Simulation summary

the reaction CH3C(CH)OH* → CH3C(CH)O* + H* on Al-terminated RuAl(100) by optB88-vdW//rev-vdW-DF2 (remark: the same calculation in rev-vdW-DF2 missed its lab check) => energy barrier for the surface reaction from the adsorbed initial state 0.41 eV
Ge_2O≡Ge dangling bond near the Ge(001)/GeO2 interface, 0.9 Å into the Ge from interface 1, total charge 0, reaction: Ge-H + H2O → Ge-OH + H2 by HSE (remark: one path at one site in one model; an end point may not be fully relaxed; the path dips below its start; the products have a lower arrangement; not checked against measurements) => reaction energy 0.41 eV
amorphous SiO2 film surface with an areal OH density of 4.1/nm², HfI4 adsorbed on a full inhibitor layer of acetic acid (bound by AcOH + OH* → C2H3O2* + H2O; 3.4 per nm²), less one molecule per cell,, slab cell with a surface area of 1.45 nm² by HSE06-D3(BJ)//r2SCAN+rVV10 (remark: not checked against measurements; one patch of a glass that a learned potential made; the slab has a lower form) => E_ads of the molecule (negative = bound) -1.59 eV
missing oxygen atom in a low-density amorphous InGaZnO4 network of 4.75 g/cm³, realization no. 7 of the 168-atom cell by HISS (remark: a learned potential made the glass; not checked against measurements) => long-range Em from the lowest-energy site in the +2 charge state 1.69 eV
gas-phase reaction ZnH(OMe) → Zn + MeOH by transition-state theory on r2SCAN-D4//PBE0-D3(BJ) (remark: not checked against measurements) => log10 k∞ (s⁻¹) at 200 °C -13.0, log10 k∞ (s⁻¹) at 300 °C -8.2, log10 k∞ (s⁻¹) at 400 °C -4.9
adsorbed W cluster of size n = 2 on Pt(111), most stable cluster geometry obtained, surface reaction not included by RPBE (remark: the same calculation in r2SCAN+rVV10 missed its lab check) => average adatom–adatom binding energy per atom of the cluster, isolated-adatom reference (positive = attractive) -0.17 eV, energy cost of splitting off one atom as an isolated adatom -0.34 eV, E_form per atom (vs. bulk metal) 1.93 eV, Eb/n relative to isolated gas-phase atoms (positive = bound) 5.73 eV
p(2×1)-O/Mo(110) (0.5 ML, threefold hollow), surface Mo atom (bonded to O and 10 Mo, and to 2 O of the adsorbate; 1.1 Å below the adsorbate-free surface's top heavy atom; one of 3 alike) beside intact adsorbed RuO4, surface coverage 0.89 nm⁻² by r2SCAN ΔSCF on r2SCAN+rVV10 geometries (remark: its lab check passed, but had no case like this; partly dissociated, with a bond stretched by over 18%; at best metastable, as a reacted form is lower; a bond of the surface opens) => Mo 3d5/2 binding energy (referenced to the Fermi level, calibrated to one measured line) 228.43 eV, ΔEB(Mo 3d5/2) relative to the substrate line 0.54 eV, Mo 3d5/2 XPS shift due to initial-state effects, measured from the substrate's own peak 0.69 eV, final-state component of the Mo 3d5/2 CLS (referenced to the substrate line) -0.15 eV
transition state for diffusion of F into the Si-terminated tetragonal MoSi2(112) surface, θ_F = 1.2 atoms/nm², between the lowest energy minima in the depth ranges 0–2.15 Å and 2.15–4.3 Å by rev-vdW-DF2 => vertical offset of F above the highest atoms of the clean substrate -4.27 Å, r(F–nearest Si) 1.64 Å, Bader effective charge of F -1.00 e
self-trapped holes (a peroxide at charge +2) in amorphous Ga-Zn oxide (Ga:Zn = 1:2), on atoms within a few Å of an O site at the top of the valence band, originally bonded to Zn at 1.89 Å, Zn at 1.94 Å, Zn at 1.96 Å, Zn at 1.97 Å, Fermi level at the conduction band minimum, against the perfect film by r²SCAN (remark: a learned potential made the glass; not checked against measurements, and a related check on crystals missed; one site in one model; the holes would rather be in the valence band) => defect formation energy, q = +2 4.31 eV
amorphous InGaZnO_x (In/Ga/Zn molar ratio 3/1/1), In atom (bonded to 5 O; 3.62 Å from the defect) at an O vacancy (charge 0; the missing O was bonded to 3 In; nearest metals In at 1.7 Å, In at 2.0 Å, In at 2.6 Å, Zn at 3.3 Å and In at 3.6 Å) by r²SCAN (remark: such values missed their lab check, which had only other elements; a learned potential made the glass) => C_Q(¹¹⁵In) -267 MHz, electric field gradient asymmetry parameter 0.62
the aqueous cleavage of the Si-N bond of SiH-NH at a corner of the cage Si4(NH)6, whose other corners bear H (a cluster model of silicon nitride) by water, 3 further explicit waters, in pure water, associative path by LC-ωPBE-D3(BJ)/SMD//B3LYP-D4 (remark: this method missed its lab check; the change with temperature is unreliable; ωB97M-V's Si-N barriers are far below those from measured etch rates) => log10 of the reaction rate per bond in 1/s from the Eyring equation for pure water at 80 °C 0.2, log10 of the reaction rate per bond in 1/s from the Eyring equation for pure water at 160 °C 1.1
4H-carborundum, Mn_{Si} center, at the h site of Si, total magnetic moment 4 μ_B for q = -1 and 5 μ_B for q = -2 by HISS + one-dimensional multiphonon theory with HSE06 coupling (remark: from an extrapolated curve; other routes probably dominate; such values missed their lab check badly, and real capture can be far faster) => hole capture cross-section σp at 300 K via direct multiphonon emission, defect charge q = -2 before capture 4.7e-24 cm²
NO on the (110) surface of tungsten by RPBE//rev-vdW-DF2 (remark: the same calculation in rev-vdW-DF2 missed its lab check on binding energies; some starts fell apart, so it may be short-lived) => adsorption free energy in the harmonic approximation at 200 °C and 10 Pa -1.76 eV, adsorption free energy in the harmonic approximation at 300 °C and 10 Pa -1.50 eV, adsorption free energy in the harmonic approximation at 400 °C and 10 Pa -1.24 eV
monoclinic hafnium(IV) oxide (P2_1/c, monoclinic), N_{O}-H_{i} complex, O site type: 4 × Hf at mean 2.20 Å, spin polarization 1 μB at q = -1 and 0 μB at q = -2, metastable minimum used for q = -1 by HISS (remark: one charge is never the lowest (negative U); the pair isn't bound at some charges; one vibration describes it poorly; such values missed their lab check) => S (q = -1, from the q = -2 geometry) 53, effective phonon energy ħΩ in charge state -1, along the -1/-2 configuration coordinate 32 meV, S (q = -2, from the q = -1 geometry) 49, effective phonon energy ħΩ in charge state -2, along the -1/-2 configuration coordinate 41 meV, PL band width W(0 K) for electron capture by the -1 state 0.61 eV
an α-In2Se3-type monolayer of Ga2S3, at +4% biaxial strain, relaxed from a polar start, fourfold metal below and sixfold above by r²SCAN (remark: not checked against measurements; another form is lower than the polar one) => lattice parameter a 3.752 Å, thickness between the outermost atomic planes 5.76 Å, height of the middle anion above the metals' mean 0.339 Å, OOP 2D polarization (positive when pointing up) -12.70 pC/m, electrostatic potential jump across the slab, top minus bottom vacuum -1.434 V, mean in-plane 2D stress (positive if tensile) 5.33 N/m
gas-phase reaction CoCl2(py) → CoCl2 + pyridine, py: pyridine by CCSD(T)//PBE0-D3(BJ) (remark: the program warned about an electronic state) => BDE_298 131.0 kJ mol⁻¹
NbP (I41md), free-standing 0.99 nm diameter [100] nanowire, 16 atoms per repeat, as Nb8P8 by r²SCAN => N_broken/N_bulk for bonds no longer than 3.06 Å in the ideal cut 23 %, fraction of undercoordinated atoms in the ideal bulk-cut structure 62 %
the aqueous cleavage of the Hf-O bond of HfF3-OSi(OH)3 (a cluster model of a silicate of Hf) by OH⁻, 3 further explicit waters, etchant at 1 mol/L, hydrolysis by ωB97M-V/C-PCM//B3LYP-D4 (remark: this method missed its lab check; includes the metal's uptake of water; the metal may hold too few waters; forms with a further bridge, which can be much lower, were left out) => free energy of the pre-reaction complex with respect to the isolated reactants at 25 °C -198.1 kJ mol⁻¹, ΔG of the product complex vs. separated reactants (25 °C) -174.2 kJ mol⁻¹
reaction TiI* → Ti* + I* on Si-terminated C54-TiSi2(111) precovered with 8.8 Si per nm², lateral cell area: 1.36 nm² by optB88-vdW//rev-vdW-DF2 (remark: this method puts whole depositions too far uphill) => ΔE of reaction with adsorbates at infinite separation 0.79 eV
H2O2 on the 2×1 Si(100) surface, each dimer half OH- and half H-terminated, with the OH ends all on one side of the row, molecular adsorption, coverage 0.85 nm⁻² by ωB97M-V//r2SCAN+rVV10 (remark: not checked against measurements; at best metastable, as a reacted form is lower in r2SCAN+rVV10) => E_slab+ads − E_slab − E_ads,free -0.73 eV
aqueous cleavage of the Si-O bond of SiF2-O in the ring SiF2O(SiH2O)4 (a cluster model of SiO2) by HF with H3O⁺, 1 M pre-complexed etchant, +3 explicit H2O, associative route by PBE0-D3(BJ)/SMD//B3LYP-D4 (remark: this method missed its lab check) => activation free energy at 25 °C (largest rise from the reactants or any earlier minimum) 55.4 kJ mol⁻¹, log10(k_Eyring/s⁻¹) per bond at 25 °C with 1 mol/L pre-associated etchant 3.1
gaseous MeNH2, name: methylamine by binary-encounter-Bethe (BEB) theory on Hartree-Fock orbitals with an ωB97M-V threshold (remark: not checked against measurements) => 10 eV total electron ionisation (EI) cross-section 0.0379 Å², 12 eV total electron ionisation (EI) cross-section 0.284 Å², 15 eV total electron ionisation (EI) cross-section 0.679 Å², 20 eV total electron ionisation (EI) cross-section 1.82 Å², 30 eV total electron ionisation (EI) cross-section 3.65 Å², 50 eV total electron ionisation (EI) cross-section 5.27 Å²
SiI3CH3(ads) → CH3(ads) + SiI3(ads) on Cu(111) by r2SCAN+rVV10//rev-vdW-DF2 (remark: not checked against measurements) => ΔE of reaction with adsorbates at infinite separation -0.27 eV
gas-phase protolysis Co(tmeda)Cl2 + CH3OH → Co(tmeda)(CH3O)Cl + HCl, tmeda: tetramethylethylenediamine by r2SCAN-D4//ωB97X-D3(BJ) (remark: the same calculation in ωB97M-V missed its lab check on transition metals' reaction enthalpies) => reaction enthalpy ΔHr (298 K) 85.8 kJ mol⁻¹